Computed values

Compound & Symmetry & System & Functional & Remark & Result \\
\hline
Mg5PrLu2 & I4/mmm & - & mBEEF & - & net spin moment 0.33 Bohr magnetons per atom \\
F$_8$Na$_3$Ta & C2/c, #15 & +1% biaxial strain in the (100) plane & DFT-PBEsol & doubtful & electron effective mass m* 6.69 mₑ \\
AlCo$_4$Ni$_3$ & P4/mmm, #123 & on the lattice of Ti3Co4Al & rev-vdW-DF2+SOC & - & theoretical E$_{gap}$ 0.00 eV \\
C$_2$CaCoNi & I$\bar{4}$m2, #119 & - & HISS & - & lowest optical phonon frequency at Γ (imaginary shown as negative) 114.7 cm⁻¹ \\
B$_3$GaN$_4$ & Imm2, #44 & at 6 GPa & r²SCAN+D4 & doubtful & reciprocal of the direction-averaged inverse hole effective mass 0.738 mₑ \\
Ba2BiH & P4/nmm & - & DFT-PBEsol & - & bulk modulus B 31 GPa \\
GaMn$_3$ & Fm$\bar{3}$m, #225 & - & DFT-PBEsol & not the ground state & average volume per atom 11.3 Å³ per atom \\
N$_4$Pb$_2$TiZr & P4mm, #99 & - & r²SCAN+rVV10 & - & average volume per atom 15.3 Å³ per atom \\
BaO$_3$Pd & P6$_3$/mmc, #194 & - & SCAN & - & electron effective mass m* 1.05 mₑ \\
Bi$_2$MgO$_4$ & C2/m, #12 & - & DFT-r2SCAN & - & average volume per atom 14.4 Å³ per atom \\
Cd$_6$LaSc & P4/mmm, #123 & -1.6% biaxial strain in the (001) plane & DFT-PBEsol & - & average volume per atom 21.9 Å³ per atom \\
BiInNiPd$_3$ & P3m1, #156 & - & DFT-PBEsol & - & ΔH$_f$ -0.21 eV per atom \\